formula  symmetry  system  method  remark  result
AgZn2AlS4  I-42m  Ag-site Sr (Sr_Ag)  r2SCAN with HSE06 band edges  -  ε(1+/0) − E_v 3.04 eV; E_c − ε(1+/0) 0.04 eV
WO(P2O7)  C2/m  W-site Nb (Nb_W)  HSE  further charges may be stable  ε(1+/0) − E_v 0.66 eV; E_c − ε(1+/0) 2.94 eV; ε(0/1-) − E_v 1.04 eV; E_c − ε(0/1-) 2.56 eV
AgBi6S9  C2/m  pair of Ag_Bi and Bi_Ag antisite defects, charge: 0  r2SCAN+rVV10  -  energy cost of swapping two nearby atoms 0.15 eV
Zn3Si4O10(OH)2  P-1  -  r2SCAN+rVV10  -  ΔH_f -2.39 eV/atom
LaCo2AsN  Cmcm  (100) surface, LaCo2AsN termination above LaCo2AsN  r²SCAN  -  workfunction 3.77 eV
MnCo  Pm-3m  (111) surface, half a plane of Co termination above Mn  r²SCAN  -  workfunction 3.94 eV
monoclinic HfO2  -  Hf-site Ba next to Hf-site Sc (Ba_Hf–Sc_Hf)  HSE  the host may rearrange around Ba_Hf–Sc_Hf(-1); the host may rearrange around Ba_Hf(0)  association energy (Ba_Hf (q = 0) + Sc_Hf (q = -1) → (Ba_Hf–Sc_Hf) (q = -1), energy released on pairing) 0.86 eV
anti-K2NiF4-type Ca4Sb2O  -  vacancy on the Ca sublattice (V_Ca), on the 4c site with fractional coordinates (0, 0.5, 0)  HSE  -  ε(0/1-) − E_v 0.01 eV; E_c − ε(0/1-) 1.53 eV; ε(1-/2-) − E_v 0.05 eV; E_c − ε(1-/2-) 1.49 eV
Ag2Mo2O7  P-1  S on O's site, site 2i at 0.14 0.75 0.84  r2SCAN with HSE06 band edges  further charges may be stable  number of unpaired spins in charge state +4 0.00; number of unpaired spins in charge state +3 1; number of unpaired spins in charge state +2 2; number of unpaired spins in charge state +1 1; number of unpaired spins in charge state 0 0.00
Cu2HgSiTeS3  Cm  vacancy on the Si sublattice (V_Si)  r2SCAN with HSE06 band edges  further charges may be stable  number of unpaired spins in charge state +2 0.00; number of unpaired spins in charge state 0 0.00; number of unpaired spins in charge state -1 1; number of unpaired spins in charge state -3 1
RhVO4  Cmcm  (001) surface, half a plane of Rh termination above O  r²SCAN  -  surface formation energy 1.34 J/m2
SnPO3F  P2_1/c  (010) surface, OF termination above Sn, from the bulk band edges  HSE  -  EA 2.42 eV
BiInS3  Pnma  Bi interstitial (Bi_i)  HSE  From another starting structure this defect rearranged the whole cell, so a lower form exists, its energies are upper limits, and its levels may be wrong  ε(3+/1+) − E_v 1.61 eV; E_c − ε(3+/1+) 0.57 eV
Mg3ZnO4  Pm-3m  H interstitial (H_i)  r2SCAN with HSE06 band edges  -  number of unpaired spins in charge state +1 0.00; number of unpaired spins in charge state 0 1; number of unpaired spins in charge state -1 0.00
HgC4N3H5Cl2  P2_1/m  (011) surface, half a plane of Hg termination above H, from the bulk band edges  r2SCAN+rVV10  -  EA 3.55 eV
TeSeO4  Cc  (150) surface, Se termination above O, from the bulk band edges  HSE  -  EA 3.22 eV
V2P5O16  P2/c  -  r²SCAN  -  local magnetic moment on V 1.18 Bohr magnetons
beta-Ca3Al2N4  -  Al-site Mg (Mg_Al)  r2SCAN with HSE06 band edges  further charges may be stable  0–0 transition energy for electron capture starting from charge state 0 3.00 eV; Franck–Condon shift for electron capture at charge 0 0.60 eV; mean phonon energy ħω for electron capture at q = 0 62 meV; Huang–Rhys factor (lower bound) for electron capture in the 0 charge state 9.6; classical barrier for electron capture by multiphonon emission at a center of charge 0 2.42 eV; free-to-bound emission peak (radiative electron capture, initial q = 0) 2.40 eV
Ag2ZnSnTe4  I-4  Ag on the Zn site (Ag_Zn), under the most favorable growth conditions for the defect  r2SCAN+rVV10 with HSE06 band edges  -  formation energy at the VBM for charge state 0 0.56 eV; formation energy at the VBM for charge state -1 0.65 eV
ScTi2Cu4  I4/mmm  (110) surface, ScTi2Cu4 termination above ScTi2Cu4  r²SCAN  -  workfunction 4.22 eV
Fe3Co4Si  I4/mmm  (001) surface, half a plane of FeSi termination above 2 Co  r²SCAN  -  workfunction 4.22 eV
NiPdF6  R-3  (01-12) surface, half a plane of F termination above 2 F and NiPd  r2SCAN+U  -  calculated forbidden gap width at the crystal surface 1.88 eV
Cu2BeSiS4  I-42m  (102) surface, ending in Cu2BeSiS4 over Cu2BeSiS4, from the bulk band edges  r²SCAN  -  valence band maximum below the vacuum level 5.47 eV
Ba3Ge2N2  P2_1/m  (001) surface, N termination above Ba  r2SCAN+rVV10  -  workfunction 3.12 eV
MgSiAsP  I212121  C on P's site, in the growth that favours it most  r2SCAN with HSE06 band edges  -  formation energy at the VBM for charge state +1 3.26 eV; formation energy at the VBM for charge state 0 3.09 eV; formation energy at the VBM for charge state -1 3.23 eV
Nb5N6  P6_3/mcm  (10-12) surface, N termination above Nb, N and Nb  r²SCAN  -  surface formation energy 1.98 J/m2
NbSe2ICl  P-1  -  r2SCAN+rVV10  -  smallest selenium–selenium separation d_min 2.29 Å; minimum Nb–Cl interatomic distance 2.59 Å; minimum Nb–I interatomic distance 2.99 Å
rutile SnO2  P42/mnm  Ga on Sn's site next to interstitial H  HSE  -  defect magnetic moment μ in the q = +1 state 1 Bohr magnetons; defect magnetic moment μ in the q = 0 state 0 Bohr magnetons
ZnIrF6  R-3  (01-12) surface, F termination above 2 F, from the bulk band edges  r²SCAN  -  valence band maximum below the vacuum level 7.67 eV
Mg2GeO4  Imma  Mg interstitial (Mg_i), under the most favorable growth conditions for the defect  r2SCAN with HSE06 band edges  further charges may be stable  midgap formation energy 2.62 eV
CdI2-type VI2  -  (01-13) surface, I termination above V, from the bulk band edges  HSE  -  EA 2.28 eV
Bi4In2S9  P-3c1  interstitial Bi  HSE  -  ε(3+/1+) − E_v 1.06 eV; E_c − ε(3+/1+) 0.19 eV